Simulation summary

- Ca6Sc2O (Fm-3m): r2SCAN+D3(BJ)-ATM ΔHf -0.5 eV per atom